With r2SCAN, we obtain for a neutral O vacancy in KSr7Ir4Ta4O24 (P-1) (O-rich) a formation energy of 4.29 eV. With r2SCAN, we obtain for a neutral indium monovacancy (V_In) in Sn₂InS₄ (Cmmm) (In-rich) a formation energy of 3.17 eV. Calculations on a neutral oxygen monovacancy (V_O) in InAs₂O₆ (P6₃) (O-rich) with HSE06 yield a formation energy of 2.33 eV. With r2SCAN+rVV10, we obtain for a neutral selenium monovacancy (V_Se) in Bi₂Ba₄Se (I-42d) (Se-rich) a formation energy of 4.91 eV. Calculations on a neutral copper monovacancy (V_Cu) in Al₆Cu₇Rh (R-3m) (Cu-rich) with r2SCAN yield a formation energy of 0.21 eV. With r2SCAN, we obtain for a neutral oxygen monovacancy (V_O) in ZnSc₄HfAs₆O₂₄ (Imm2) (O-rich) a formation energy of 2.33 eV. With r2SCAN, we obtain for a neutral O vacancy in SnAs2O7 (C2) (O-rich) a formation energy of 2.43 eV. Calculations on a neutral cadmium monovacancy (V_Cd) in InCd₆Tl₂Li₃Te₄Se₈ (P2) (Cd-rich) with r2SCAN+rVV10 yield a formation energy of 3.47 eV. With r2SCAN, we obtain for a neutral In vacancy in InGaF4 (P21/c) (In-rich) a formation energy of 1.19 eV. Calculations on a neutral oxygen monovacancy (v_O) in V₄Ag₁₁O₁₆ (P-1) (O-rich) with r2SCAN yield a formation energy of 2.70 eV. Calculations on a neutral germanium monovacancy (V_Ge) in Hf₄Ge₂N₃ (P6₃/mmc) (Ge-rich) with r2SCAN yield a formation energy of 0.54 eV. Calculations on a neutral gallium monovacancy (V_Ga) in AlGaLi₂O₄ (P2/m) (Ga-rich) with r2SCAN yield a formation energy of 9.31 eV.